Calculated properties

At the HISS level, LiSnBr3(11-20) surface (R3c, no. 161) (10.8 Å film) shows a calculated minimum direct energy gap of 3.782 eV. According to mBEEF, Mg2PdAl(0001) surface (P63/mmc, no. 194) (8.6 Å film) has a mean density of states in a window of roughly ±0.2 eV centred on E_F of 0.317 states/eV per atom. According to r2SCAN, Au(Pt) in Y2Pt (Pnma, no. 62) (1 in 8) has a mean density of states in a window of roughly ±0.4 eV centred on E_F of 0.889 states/eV per atom. According to HISS, La2AgCu(110) surface (P4/mmm, no. 123) (7.9 Å film) (remark: doubtful: it includes the strain energy of another functional's geometry) has a γ_surf of 0.84 J/m2. At the r²SCAN+rVV10 level, Y5Ru4Ni(101) surface (P4/mmm, no. 123) (9.9 Å film) shows a work function φ of 3.35 eV. At the BEEF-vdW level, a (110) film of ScAuAgGa (about 9 Å thick, with Zn for the outermost Ag) shows a mean density of states in a window of roughly ±0.2 eV centred on E_F of 0.521 states/eV per atom. At the r2SCAN level, the (10-10) surface of MgYAu2 (P63/mmc) (12.0 Å film) shows a γ_surf of 1.44 J/m2. At the vdW-DF3-opt1 level, BeCdHgS3(11-20) surface (P3m1, no. 156) (7.8 Å film) shows an electron affinity (EA) of 4.49 eV. According to PBEsol+SOC, Ti2NiZn5(100) surface (I4/mmm, no. 139) (3.8 Å film) has a mean density of states in a window of roughly ±0.2 eV centred on E_F of 0.797 states/eV per atom, a largest on-site spin moment of 0.882 Bohr magnetons and a largest absolute orbital contribution to an atom's magnetic moment of 0.010 Bohr magnetons. According to revPBE0, CaHgO2 (C2/m, no. 12) has a bulk elastic modulus of 67 GPa. At the PBEsol+DMFT level, CoAg2Cu2 (Fmmm, no. 69) shows a max. long-lived d moment (PM state) of 1.370 Bohr magnetons, a maximum instantaneous local moment of a d shell of 1.739 Bohr magnetons and a mass enhancement m*/m of 5.069. At the optB88-vdW level, Ca2Pd3Al4Ge (P-4m2, no. 115) shows a mean density of states in a window of roughly ±0.4 eV centred on E_F of 0.458 states/eV per atom. At the PBEsol level, AuCu(100) surface (I41/amd, no. 141) (11.3 Å film) shows a calculated band gap of 0.00 eV. According to r2SCAN, Sn(Ge) (q = 0) (site 4 of 4) in SnSi3Ge4 (Fmm2, no. 42) (32-atom cell, from the pure elements) has a formation energy E_f of 0.57 eV. According to OFR2, Cu(Pd) in TiPdZn2 (F-43m, no. 216) (1 in 8) (remark: doubtful: it includes the strain energy of another functional's geometry) has a substitution energy E_sub of 0.90 eV. At the HISS level, the (001) surface of Ta2Cr (I4/mmm) (4.8 Å film) shows a mean density of states in a window of roughly ±0.2 eV centred on E_F of 0.511 states/eV per atom. According to PBEsol, Va(Y) (q = 0) in Y2Ni4AuAs3 (P-4m2, no. 115) (30-atom cell, from the pure elements) has a formation energy E_f of 4.35 eV. According to HSEsol, the (010) surface of InGa2AsSb2 (Cm) (6.5 Å film) has a calculated minimum direct energy gap of 1.111 eV. According to r2SCAN, In3GaAl2P6 (Cm, no. 8) has a direction-averaged hole mass m_h (harmonic mean) of 0.274 m_e. At the HSE06+D3(BJ) level, Va(As) (q = 0) in AsOF (P21, no. 4) (36-atom cell, from the pure elements) (remark: doubtful: it includes the strain energy of another functional's geometry) shows a formation energy E_f of 5.96 eV. At the PBEsol level, I substituting for Se (next to 1 Pd and 3 Rh) in Rh5PdSe8 (F222) (1 in 16) shows a cell parameter a of 10.30 angstrom, a unit-cell parameter b of 10.30 angstrom, a cell parameter along the c axis of 10.33 angstrom, an average bond length at the dopant site (4 nearest neighbors) of 2.603 angstrom and a relative change in volume per atom of 1.519 %. At the TM level, Hf3Sb(100) surface (I-4, no. 82) (11.1 Å film) shows a work function φ of 3.64 eV. At the r2SCAN level, H(i) (q = 0) in Ba2AlTaO6 (Fm-3m, no. 225) (40-atom cell, from the pure elements) shows a formation energy E_f of 2.94 eV. At the PBEsol level, a neutral Ge-on-Si antisite (site 1 of 4) in Ge2Si (Cm) (72-atom cell) shows a calculated HOMO-LUMO energy gap ΔE_HL of 0.120 eV.